{"formula": "monoclinic C4 O3 Ti8", "sg": "C2/m", "case": "neutral C vacancy defect (Vac_C) (site 3 of 3), 30-atom simulation cell", "xc": "DFT (PBEsol)", "N(E) within ~0.4 eV of E_F [states/eV per atom]": 0.464}
{"formula": "hexagonal H3 N1 Na1 O3 P1", "sg": "P6_3", "case": "Cd at the Na position (Cd_Na), 1 of 6 replaced", "xc": "r2SCAN meta-GGA", "net μ_spin per cell [μB]": 1, "largest local magnetic moment (spin contribution) [μB]": 0.355}
{"formula": "tetragonal Cd1 Hg3 Te4", "sg": "P-4m2", "case": "Au at the Hg position (Au_Hg) (site 2 of 2), 1 of 12 replaced", "xc": "DFT-LDA", "computed energy separation between the highest filled and lowest empty states [eV]": 0.000}
{"formula": "RhPd4Zn5", "sg": "P4/mmm", "case": "Ga substituting for Zn (site 1 of 3), 1 in 20", "xc": "r2SCAN meta-GGA", "ΔE_sub [eV]": 0.0}